Computed values

With rev-vdW-DF2//r2SCAN+rVV10, we obtain for the etch step (*NH)2(*O)SiF + HF(g) + HF(g) → (*NH)(*O)SiF2···*NH2 + HF(g) (HF adding across the Si-N back bond, with a second HF as the proton's relay; NH in place of two of the site's O neighbours) on silanol-terminated alpha-cristobalite SiO<sub>2</sub> (101) surface, 4.9 OH nm⁻², all single silanols (1.63 nm² surface cell) (remark: r2SCAN+rVV10 missed its lab check on barriers; a higher saddle may lie on the way; the saddle covers only a later part of the step; the saddle covers only part of the step) an E<sub>TS</sub> − E<sub>products</sub>(ads) of 0.28 eV. With HISS, we obtain for a regular Al-O bond near the interface of Al2O3 on cation-terminated In0.5Ga0.5As(001) (1.3 Å into the amorphous Al2O3 from interface 1, the upper cation-terminated (001) face of In0.5Ga0.5As against Al2O3, total charge 0, reaction: among the atoms of Al-O + H2, a step that breaks Ga-O, O-Al, O-Al and H-H and forms Ga-H, In-O and O-H) (remark: one path at one site in one model; a more direct path may be much lower; not checked against measurements) a reverse activation energy of 0.98 eV. Calculations on the etch step (*Si)3SiBr + Br(g) → (*Si)2SiBr2 + *Si• (Br• breaking the Si-Si back bond) on Si(111):H with one H per top Si (1.15 nm² surface cell) with r2SCAN+rVV10 (remark: this method missed its lab check on barriers; a barrierless path may exist; its electronic state is in doubt; semilocal DFT tends to lower or remove radicals' barriers; the etchant has already bound at the start; the saddle covers only part of the step; the saddle may be that of another motion) yield a reverse activation energy of 0.11 eV. With DFT-r2SCAN, we obtain for a dangling bond of Si3≡Si• type near the Si(001)/SiO<sub>2</sub> interface (model 3) (0.8 Å into the Si from interface 2, total charge -1, reaction: Si-H + H in a bond of the channel → bare Si + H2) (remark: one path at one site in one model; the bonds that change differ from those named; the products have a lower arrangement; the same calculation in HSE06 missed its lab check) a reverse activation energy of 0.43 eV.